{"formula": "gas-phase oxidative addition CuCp + H2O → CuHCp(OH)", "xc": "ωB97M-V//ωB97X-D3(BJ)", "remark": "this method missed its lab check on transition metals' reaction enthalpies", "ΔH_r(T = 298 K) [kJ mol⁻¹]": 81.0, "Gibbs free energy change for the reaction at 100 °C and 1 bar [kJ mol⁻¹]": 129.1, "Gibbs free energy change for the reaction at 200 °C and 1 bar [kJ mol⁻¹]": 142.1, "Gibbs free energy change for the reaction at 300 °C and 1 bar [kJ mol⁻¹]": 154.9, "Gibbs free energy change for the reaction at 400 °C and 1 bar [kJ mol⁻¹]": 167.6}
{"formula": "In-Zn-O in the amorphous phase (In:Zn at. ratio 1:1)", "case": "O atom (bonded to 2 In and 2 Zn; 2.74 Å from the defect) at an O vacancy holding one H (charge +1; as H on metal; the missing O was bonded to 1 In and 3 Zn; nearest metals In at 1.8 Å, Zn at 2.1 Å, Zn at 2.3 Å, Zn at 3.1 Å and Zn at 3.3 Å)", "xc": "r2SCAN meta-GGA", "remark": "not checked against measurements; a learned potential made the glass; includes a lasting rearrangement of the glass; without the cell's charged background, about 0.2 eV higher per unit of positive charge; with the core hole its sign may differ", "initial-state contribution to the O 1s binding energy shift from the average over O atoms in the defect-free film [eV]": -0.08, "O 1s binding energy shift without final-state effects, relative to the same atom in the absence of the defect [eV]": 0.18}
{"formula": "monoclinic hafnia", "sg": "No. 14", "case": "S–W defect pair (S_O–W_Hf), charge -1, spin 3/2, on the O site with 3 Hf at a mean 2.08 Å, about C1 symmetry, nucleus: O with 1 W at 2.08 Å and 3 Hf at 2.08 to 2.19 Å, 2.08 Å from the atom with the most spin", "xc": "r2SCAN on HSE06 geometries", "¹⁷O quadrupole coupling constant [MHz]": -1.37, "site spin magnetisation (Voronoi-cell integration) [electrons]": 0.112}
{"formula": "dissociation of adsorbed (CH3)2NNH2 into adsorbed CH3N(CH2)NH2 and H on F-precovered Rh(111) (9.9 F atoms per nm²)", "case": "cell cross-section 1.01 nm^2", "xc": "harmonic transition-state theory on rev-vdW-DF2", "remark": "this method missed its lab check on clean surfaces' barriers; any barrier to entering the layer is left out; may be too fast, as any rise to the separated fragments isn't counted", "common logarithm of the reaction probability per surface collision from the gas phase at 300 °C, layer blocking not included": 0.0}
{"formula": "reaction [Pb(H2O)6]²⁺ + HPO4²⁻ ⇌ [Pb(HPO4)(H2O)4] + 2 H2O in aqueous solution", "case": "ligand, in any protonation state: phosphate", "xc": "LC-ωPBE-D3(BJ)/SMD//B3LYP-D4 with no outer waters", "remark": "the same calculation in ωB97M-V/SMD missed its lab check; the method's mean absolute error on like measurements is 10.4 log units", "log10 of the complex formation constant at 25 °C": 13.9}
{"formula": "TiSi2(C54)(001), rearranged from the bare surface, at 7.7 adsorbed S per nm²", "case": "reaction S(g) → S(surface), 1.57 nm^2 surface supercell", "xc": "RPBE//r2SCAN+rVV10", "remark": "not checked against measurements; a rebuilt layer, which a real surface needn't reach", "mean energy of reaction for building up this coverage from zero [eV]": -4.32}
{"formula": "the reaction HCHO* → HCO* + H* on Ir(111) precovered with 1.9 hfac per nm²", "case": "1.61 nm² cell, hfac: hexafluoroacetylacetonate", "xc": "rev-vdW-DF2", "remark": "not checked against measurements", "energy change of the surface reaction, each species adsorbed on its own [eV]": -0.55}
{"formula": "H_O in a-InWO (In:W = 14:1)", "case": "site-averaged", "xc": "HSE06 (relaxed in HSE06)", "remark": "a learned potential made the glass; not checked against measurements; only 4 of 12 sites gave a value", "ΔE_fill per H from H2 gas, empty vacancy q = 0, filled vacancy q = +1, E_F at CBM (negative = energetically favourable) [eV]": -0.71}
{"formula": "3.12 cat.% Mg-doped tetragonal ZrO2 (P42/nmc) with 1.56% compensating plus 1.56% uncompensated vacancies on the O sites", "case": "cell and ions relaxed to zero stress, single Zr31MgO62 SQS cell", "xc": "DFT-LDA", "remark": "the same calculation in r2SCAN+rVV10 missed its lab check", "total energy relative to the ferroelectric orthorhombic phase (Pca21) [meV per formula unit]": -4.7}
{"formula": "α-cristobalite SiO2(101) with a single-silanol density of 4.9 nm⁻²", "case": "band of the O-H stretch of weakly hydrogen-bonded OH bonded to Mg and Si (one mode per cell) at the reacting site after the step Mg-O-H* + Hf(NMe2)4 → Mg-O-Hf(NMe2)3* + HNMe2 (earlier: MgCp2 binds at O-H and loses Cp as CpH, then H2O replaces the grafted group's Cp with OH, releasing CpH), supercell cross-section 1.6 nm²", "xc": "r2SCAN+rVV10", "remark": "not checked against measurements; the product may have lower forms", "out-of-plane IR intensity per cell [km/mol]": 0.1}
{"formula": "otherwise hydrogen-terminated diamond(110)", "case": "reaction H(g) + CH3* → CH2* + H2(g) (abstraction by a radical) at a surface C atom, H* on an C next to the site, 1.07 nm² cell", "xc": "r2SCAN+rVV10", "Bader charge of the reacting C atom at the transition state [e]": -0.07}
{"formula": "ruthenium metal", "sg": "No. 194", "case": "Co solute atom at the (0001) surface, close-packed A step with fourfold microfacet, stepped (01-19) without reconstruction (A and B steps alternate, average terrace width 10.5 Å), substitutional Co_Ru in the surface layer at the step bottom, 8.1 Å of step per Co", "xc": "r2SCAN+rVV10 on rescaled PBEsol geometries", "remark": "this functional magnetizes the slab; a lower electronic state may be missing", "magnetic moment on the Co atom [μ_B]": 1.9}
{"formula": "In-Ga-O in the amorphous phase (In:Ga at. ratio 1:2)", "case": "O atom (bonded to 2 In and 2 Ga; 3.54 Å from the defect) at an O vacancy with one H 2.7 Å away (charge -1; as H on metal; the missing O was bonded to 1 In and 2 Ga; the metals nearest to the vacant site are Ga at 0.8 Å, In at 2.3 Å, Ga at 2.8 Å, Ga at 3.2 Å and Ga at 3.5 Å)", "xc": "LAK on r2SCAN geometries", "remark": "such values missed their lab check; a learned potential made the glass; metals trap two of the electrons, and in HSE06 such forms are almost never as stable as charge +1", "electric quadrupole coupling constant C_Q of the O-17 nucleus [MHz]": -2.13}
{"formula": "2-atom bismuth cluster on the (111) surface of aluminum", "case": "minimum-energy configuration found, non-reacted with the surface", "xc": "DFT (PBEsol)", "remark": "the same calculation in r2SCAN+rVV10 missed its lab check", "binding energy per atom relative to isolated adatoms (positive = bound) [eV]": -0.07, "single-atom removal energy, referenced to an isolated adatom on the surface [eV]": -0.14, "cluster binding energy per atom with respect to atoms in vacuum (> 0 if bound) [eV]": 3.17}
{"formula": "Sb-doped ZnTe (F-43m, 6.25% of Te sites substituted, 1.1×10²¹ cm⁻³)", "case": "ordered doping with neutral centers, lattice parameters constrained to undoped r2SCAN+rVV10 values, excluding spin-orbit coupling", "xc": "r2SCAN meta-GGA", "remark": "not checked against measurements", "E_VBM − E_F [eV]": 0.203, "energy difference between the conduction band edge and the Fermi level (E_c − E_F) [eV]": 1.951}
{"formula": "dinickel silicide", "sg": "No. 62", "case": "Ru incorporated on the Si sublattice (Ru_Si)", "xc": "optB86b-vdW on r2SCAN geometries", "magnetic moment on the Ru atom [μ_B]": 0}
{"formula": "otherwise adsorbate-free GaN(10-10) surface", "case": "reaction NH3(g) + CH3* → NH2* + CH4(g) (exchange with a surface group; the molecule's H atom bonds to the surface group's C atom, and the rest of the molecule stays on the surface) at a surface Sc atom next to N, H* on an N next to the site, 1.32 nm² cell", "xc": "transition-state theory on RPBE//r2SCAN+rVV10", "remark": "not checked against measurements", "log10 of the rate constant in s⁻¹ from the adsorbed state at 700 °C": 11.0, "log10 of the rate constant in s⁻¹ from the adsorbed state at 900 °C": 11.3, "log10 of the rate constant in s⁻¹ from the adsorbed state at 1100 °C": 11.5}
{"formula": "added K atom in a-Sc2O3", "case": "Fermi energy at midgap", "xc": "r2SCAN meta-GGA", "remark": "not checked against measurements; a learned potential made the glass", "stable charge state q [e]": 1}
{"formula": "adsorbate-free Cu(111)", "case": "Mo atom (in F5Mo; bonded to 5 F, and to Cu of the surface) of the adsorbed product of the step MoF6 → MoF5* + F*, adsorbed at a surface density of 1.14 × 10¹⁴ per cm²", "xc": "RPBE ΔSCF on r2SCAN+rVV10 geometries", "remark": "its lab check passed, but had no case like this; may be in another magnetic state; its calibration, in a metal, may not carry over; the product may have lower forms; less sure for a transition metal in a compound", "Mo 3d5/2 BE (vs. E_F, one-point calibration to experiment) [eV]": 229.13}
{"formula": "CCHCHCHO adsorbed on the Pt(111) surface", "xc": "RPBE//rev-vdW-DF2", "remark": "the same calculation in rev-vdW-DF2 missed its lab check", "E_form (ref. CH4(g), H2O(g), H2(g)) [eV]": 6.54}
{"formula": "monoclinic ZrO2", "sg": "P21/c", "case": "La on Zr's site, charge +2, spin 3/2, about C1 symmetry, nucleus: Zr with 7 O at 2.03 to 2.33 Å, 9.43 Å from the atom with the most spin", "xc": "PBEsol on HSE06 geometries", "remark": "a lower, rearranged state exists", "quadrupole interaction constant eQV_zz/h for zirconium-91 [MHz]": 24.2, "site spin magnetisation (Voronoi-cell integration) [electrons]": 0.006}
{"formula": "Ga-Zn-O in the amorphous phase (Ga:Zn at. ratio 5:1)", "case": "O atom (bonded to 3 Ga at 1.87 to 1.95 Å) (the higher in coupling of 2 such), pristine structure from quench run 3", "xc": "r2SCAN with semicore states", "remark": "such values missed their lab check; a learned potential made the glass", "electric quadrupole coupling constant C_Q of the O-17 nucleus [MHz]": 4.83}
{"formula": "HfO2/SiO2 gate stack on Si0.75Ge0.25(001) biaxially strained to Si", "case": "Si atom (bonded to 2 O at 1.59 to 1.62 Å, 1 Ge at 2.37 Å and 1 Si at 2.37 Å; bonded to the added O; 0.4 Å into the Si0.75Ge0.25 from the Si0.75Ge0.25/SiO2 interface at the channel's upper face) at a Si dangling bond (backed by one Ge, one O and one Si) with added O (charge -1; 0.3 Å into the amorphous SiO2 from the Si0.75Ge0.25/SiO2 interface at the channel's upper face) in a stack", "xc": "HSE06 hybrid DFT", "remark": "one small model of the interface; the alloy is an ordered stand-in", "q_IAO(Si) in the ground state [e]": 1.12}
{"formula": "β-gallium(III) oxide", "sg": "No. 12", "case": "Be–Ge defect pair (Be_Ga–Ge_Ga), most favourable atomic arrangement for each defect charge", "xc": "DD-r2SCAN", "remark": "not checked against measurements", "P_min (q = 0), lowest principal value of the elastic dipole tensor P_ij (P > 0 for expansion) [eV]": -12.5, "median of the three elastic dipole tensor eigenvalues for the defect with charge 0 (positive when the crystal tends to expand) [eV]": -11.8, "maximum eigenvalue of the elastic dipole tensor P_ij for q = 0 (positive = expansive) [eV]": -8.3}